Computed values

Compound  Symmetry  Case  Method  Remark  Result
m-HfO2  -  gold at an interstitial site, charge 0, spin 1/2, about C1 symmetry, nucleus: O with 3 Hf at 2.15 to 2.31 Å and 1 Au at 2.17 Å, 2.17 Å from the atom with the most spin  HSE06 hybrid DFT  this charge is never the stable one  net p spin on the atom (in its PAW sphere) 0.060 electrons
O(2×2)/Ru(0001) surface with hcp-site O at 1/4 ML coverage  -  surface Ru atom (bonded to 9 Ru, and to C of the adsorbate; 1.2 Å below the adsorbate-free surface's top heavy atom; one of 2 alike) beside reacted InMe3 (split into CH3In (on Ru) and 2 × CH3 (on Ru)), adsorbed at a surface density of 0.99 × 10¹⁴ per cm²  r²SCAN ΔSCF on r²SCAN+rVV10 geometries  its lab check passed, but had no case like this; other products may be lower  core-level Ru 3d5/2 binding energy (from the Fermi level, calibrated to one measured line) 279.63 eV; core-level Ru 3d5/2 binding-energy shift (relative to the substrate's own line) -0.36 eV; initial-state part of the Ru 3d5/2 shift (relative to the substrate's own line) -0.32 eV; final-state (screening) part of the Ru 3d5/2 shift (relative to the substrate's own line) -0.04 eV
HI adsorbed on Al-terminated θ-CuAl2(001)  -  -  detailed balance with unit sticking on rev-vdW-DF2  this method missed its lab check on binding energies; some starts fell apart, so it may be short-lived  log10 of the desorption rate constant in s⁻¹ (200 °C) 11.4; log10 of the desorption rate constant in s⁻¹ (300 °C) 11.9; log10 of the desorption rate constant in s⁻¹ (400 °C) 12.2
low-density amorphous structure of InGaZnO4 at 5.53 grams per cubic centimetre  -  O atom (bonded to 2 In, 1 Ga and 1 Zn; 3.60 Å from the defect) at interstitial H (charge +1; as a hydroxyl; nearest metals Zn at 2.3 Å, Zn at 2.4 Å, In at 2.5 Å, Ga at 2.7 Å and Ga at 3.4 Å)  r2SCAN meta-GGA  not checked against measurements; a learned potential made the glass; without the cell's charged background, about 0.2 eV higher per unit of positive charge; with the core hole its sign may differ  initial-state O 1s binding-energy shift (relative to its element's mean in the defect-free film) 0.80 eV; initial-state O 1s binding-energy shift (relative to the same atom without the defect) 0.47 eV
wz-CoO(0001) with 5.7 bridging OH nm⁻², as a model of the native oxide on cobalt  -  H2 adsorbed, supercell area of 1.40 nm²  rev-vdW-DF2//r²SCAN+rVV10  not checked against measurements; this method nearly closes the oxide's gap  molecular adsorption energy (negative if bound) -0.05 eV
H2O2 + SiH(OH)(PH2)(SiH3) → H2O + Si(OH)2(PH2)(SiH3) (in water)  -  1 molar in pure water, molecules treated as undissociated, explicit solvent omitted  DLPNO-CCSD(T)/CBS//B3LYP-D4 plus ωB97M-V/SMD solvation  checked against only a few measurements  Gibbs energy of reaction at 25 °C -447.9 kJ/mol
c-Si  -  indium–iron complex (In(Si)–Fe(i)), charge +1, spin 2, about Cs symmetry, nucleus: Fe with 9 Si at 2.41 to 2.85 Å and 1 In at 2.77 Å, part of the defect and with the most spin  PBEsol on HSE06 geometries  transition-metal guests' couplings missed their lab check; another electronic state than HSE06's; not a gapped ground state in this method; the orbital term is left out, and may be large  isotropic ⁵⁷Fe hyperfine coupling a -7.35 MHz; axial ⁵⁷Fe hyperfine coupling b (A∥ = a + 2b) 0.22 MHz
α-quartz SiO2(0001) with 9.7 geminal silanols per nm²  -  etch step (*O)2SiF2 + HF(g) + H2O(g) → (*O)SiF3 + *OH + H2O(g) (HF breaking the Si-O back bond, with H2O as the proton's relay), 1.44 nm² cell  ωB97M-V//r²SCAN+rVV10 with a CCSD(T) cluster correction  not checked against measurements  co-adsorption energy of both molecules before reaction (negative if bound) -1.17 eV; reaction energy (from the separated reactants to the separated products) 0.01 eV; reaction energy (from the separated reactants to the adsorbed products, before desorption) -0.53 eV
gas-phase reaction W(NEt2)6 → WH(NEt2)5 + EtN=CHMe  -  -  transition-state theory on r²SCAN-D4//PBE0-D3(BJ)  not checked against measurements  log10 of the high-pressure rate constant in s⁻¹ (200 °C) -10.1; log10 of the high-pressure rate constant in s⁻¹ (300 °C) -6.0; log10 of the high-pressure rate constant in s⁻¹ (400 °C) -3.0
Ti:Hf0.5Zr0.5O2 in the antipolar Pbca phase, 6.25 cation% Ti  -  polar-phase (001) in-plane lattice, ε∥ = +3%, this phase in its lowest-energy epitaxial orientation, single quasirandom Hf15Zr15Ti2O64 supercell  r²SCAN+rVV10  -  volume per cation site 34.00 Å³; mean in-plane stress (positive if tensile) 11.4 GPa
gaseous NHF⁺  -  cation of: fluorohydridonitrogen  ωB97M-V//ωB97X-D3(BJ)  a ground state's spin is unsure  ground-state spin multiplicity 1
polar o-ZrO2 with 6.25% of the cations replaced by Fe and 1.56% of the O sites left vacant as compensation  -  unstressed, one Zr30Fe2O63 special quasi-random structure, single-domain, long axis labelled 1, positive 3 along the polarization relative to the fluorite parent phase  DFT-LDA  not checked against measurements  piezoelectric constant d33 -2.5 pm/V; piezoelectric constant d31 0.5 pm/V; piezoelectric constant d32 -3.6 pm/V; piezoelectric constant d15 -1.1 pm/V; piezoelectric constant d24 12.7 pm/V; piezoelectric constant d33,f of a clamped film (along c) -3.64 pm/V
anatase TiO2  I4_1/amd  substitutional scandium on the titanium site  r²SCAN with HSE06 band edges  less sure for a partly filled d or f shell; the host's gap is unsure; this method missed its lab check  transition level above valence band (+3/-1) 0.72 eV; transition level below conduction band (+3/-1) 2.91 eV
α-Al2O3  R-3c  oxygen self-interstitial, charge +1, spin 1/2, about C1 symmetry, nucleus: O with 1 O at 1.33 Å and 3 Al at 1.90 to 2.08 Å, 1.33 Å from the atom with the most spin  HSE06 hybrid DFT  -  net p spin on the atom (in its PAW sphere) 0.148 electrons
gaseous WOS  -  name: oxosulfidotungsten  binary-encounter-Bethe (BEB) theory on Hartree-Fock orbitals with an ωB97M-V threshold  not checked against measurements; Hartree-Fock's electronic state may differ from DFT's; a ground state's spin is unsure; spin-contaminated  total electron-impact ionization cross section at 70 eV 10.0 Å²; total electron-impact ionization cross section at 100 eV 9.58 Å²; total electron-impact ionization cross section at 200 eV 7.51 Å²; total electron-impact ionization cross section at 500 eV 4.40 Å²; total electron-impact ionization cross section at 1000 eV 2.66 Å²
metal-insulator-metal stack (amorphous HfO2, TiN(001) electrodes, O excess of 5.2 atoms/nm²)  -  O atom (bonded to 4 Hf at 2.03 to 2.54 Å; 0.2 Å from the defect's centre; 4.2 Å into the amorphous HfO2 from the electrode's outer plane) at an O vacancy (4.2 Å into the amorphous HfO2 from the electrode's outer plane) in a stack  PBEsol ΔSCF on r²SCAN geometries  atoms' shifts narrowly missed their lab check; one small model of the interface; the stack has a lower, rebuilt form; includes a wider rearrangement of the stack; atoms move off their sites; the defect has rebonded away from its first site  core-level O 1s binding-energy shift (relative to the same atom without the defect) 0.30 eV; initial-state part of the O 1s shift (relative to the same atom without the defect) 0.19 eV; final-state (screening) part of the O 1s shift (relative to the same atom without the defect) 0.11 eV
anatase TiO2 with 1 La for Ti and 1 interstitial Li in 8 formula units  -  lowest arrangement found, stress-free, space group P1  r²SCAN+rVV10  not checked against measurements  calculated band gap 2.19 eV
4H-SiC  -  nitrogen–nitrogen complex (N(i)–N(i)), 4H polytype, charge +1, spin 1/2, about C1 symmetry, nucleus: Si with 4 C at 1.85 to 1.90 Å, 2.78 Å from the atom with the most spin  r²SCAN on HSE06 geometries  this charge is never the stable one; the isotropic part lacks core polarization  isotropic ²⁹Si hyperfine coupling a -115 MHz; axial ²⁹Si hyperfine coupling b (A∥ = a + 2b) -14.0 MHz
Mn substituting for Ni at the Σ3 (111)[1-10] symmetric tilt grain boundary in CsCl-type NiAl  -  1.76 solute atoms per nm²  DFT (PBEsol)  not checked against measurements  segregation energy from the same sort of site in bulk NiAl (negative if bound) (most stable site) -0.28 eV
bare β-Si3N4(0001)  -  reaction Hf(NMe2)4 → Hf(NMe2)3* + NMe2* (dissociative adsorption), surface supercell of 1.50 nm²  ωB97M-V//r²SCAN+rVV10  not checked against measurements; other bonds change too  reaction energy (from the separated reactants to the product) -6.21 eV
the reaction Ir(acac)3* → Ir(CH3C(O)CC(CH3)O)(acac)2* + H* on Ir(111)  -  acac: acetylacetonate  RPBE//rev-vdW-DF2  the reactant is unbound in this method, so this means little  activation barrier from the adsorbed reactant 0.55 eV
Cl impurity diffusion in bulk bcc-Mo  -  -  r2SCAN meta-GGA  this method missed its lab check  energy of the substitutional Cl above the most stable state of Cl there 0.00 eV; energy of the Cl interstitial or interstitialcy above the most stable state of Cl there 2.98 eV
second transition state in the aqueous cleavage of the Si-O bond of Si(OPO(OH)2)(OSiH3)2-OSiH3 (a cluster model of SiO2) by OH⁻  -  3 further explicit waters, etchant at 1 mol/L, associative path; at this point: Si-O breaks and H transfer  ωB97M-V/SMD//B3LYP-D4  -  Si-O Wiberg bond order (bond to the leaving group) 0.41; intrinsic atomic orbital charge on the central Si 1.86 e; intrinsic atomic orbital charge on the leaving O -0.91 e
the gas-phase dissociative electron attachment e⁻ + Fe(C4H6)(CO) → Fe(CO)⁻ + 1,3-C4H6  -  ligand: butadiene  PBE0-D3(BJ)//ωB97X-D3(BJ)  not checked against measurements  thermochemical threshold energy at 0 K 1.43 eV
O vacancy with added F near the amorphous HfO2/amorphous SiO2 interface  -  within non-crystalline HfO2, 1.2 Å from interface no. 1  r2SCAN meta-GGA  one site in one model; a nearby site is lower; a lower state of another sort isn't counted; a lower structure may be missing; includes a wider rearrangement of the stack; not checked against measurements  binding energy (positive if bound) relative to interstitial F 4.7 Å into the amorphous HfO2 (Fermi level at the VBM of amorphous HfO2) 0.82 eV; binding energy (positive if bound) relative to interstitial F 4.7 Å into the amorphous HfO2 (Fermi level at mid-gap of amorphous HfO2) 2.05 eV
aqueous conversion of [Cr(OH)2(H2O)3] (square pyramidal, quintet) to [Cr(OH)2(H2O)2] (square planar, quintet)  -  water in the balanced reaction taken as liquid  ωB97M-V/SMD//B3LYP-D4 with no outer waters  not checked against measurements  standard Gibbs energy change at 25 °C -6.1 kJ/mol
pair of neutral Ar and Sb atoms in vacuum  -  lowest-energy electronic solution found, head-on encounter, energy as ECM  scalar-relativistic MP2  not checked against measurements  distance of closest approach (at 1 eV) 2.656 Å; distance of closest approach (at 3 eV) 2.210 Å; distance of closest approach (at 10 eV) 1.766 Å; distance of closest approach (at 30 eV) 1.457 Å; distance of closest approach (at 100 eV) 1.130 Å; distance of closest approach (at 300 eV) 0.844 Å
amorphous SiBCN with 8% H (modelled as Si28B24N54C8H10)  -  reaction B-C + HF → B-F + H-C of one molecule with one B-C bond, at one 1.61 Å bond picked as typical, with the attacked B bonded to 2 N and 1 C, and the leaving C to 1 B and 3 Si at angles of 102°, 110° and 132° to the bond  PBE0-D3(BJ) on r²SCAN+rVV10 geometries  barely checked against measurements; the glass is a bond-switching model; this glass's gap and easiest reactions may be those of defects; probably about 0.2 eV too low, to judge by coupled cluster on molecules  transition-state energy (relative to the free gas and the empty glass) 1.47 eV; activation barrier (from the molecule's lowest state beside the bond) 2.12 eV
an isolated pair of neutral Al and Cd atoms  -  lowest electronic state found, spin-unrestricted  scalar-relativistic Hartree-Fock  unlike r2SCAN's  net number of unpaired spins (1.6 Å apart) 3; net number of unpaired spins (1.8 Å apart) 3
amorphous oxide of In and Ga in the atomic ratio 1:5  -  Ga atom (bonded to 4 O; to 5 O without the defect; 3.90 Å from the defect) at interstitial H (charge -1; as H on metal; nearest metals Ga at 1.7 Å, In at 2.3 Å, Ga at 2.5 Å, In at 2.8 Å and In at 3.1 Å)  HSE06 on r²SCAN geometries  such values missed their lab check; a learned potential made the glass; usually not the lowest form at this charge  quadrupole coupling C_Q of ⁷¹Ga -28.7 MHz
pair of neutral Al and Ag atoms in vacuum  -  lowest-lying electronic state obtained  scalar-relativistic r²SCAN  -  highest occupied orbital energy (0.2 Å apart) -7.24 eV; highest occupied orbital energy (0.25 Å apart) -7.33 eV; highest occupied orbital energy (0.3 Å apart) -7.30 eV; highest occupied orbital energy (0.35 Å apart) -6.05 eV; highest occupied orbital energy (0.4 Å apart) -5.27 eV; highest occupied orbital energy (0.45 Å apart) -5.50 eV
SiH3I(a) → SiH3(a) + I(a) on Si-terminated C54-TiSi2(111) with 15.4 atoms/nm² of predeposited Si  -  A = 1.36 nm²  RPBE//rev-vdW-DF2  the surface itself rearranges; the layer rearranges into a lower form than its reference; the layer is metastable  reverse activation barrier from the separately adsorbed products 1.84 eV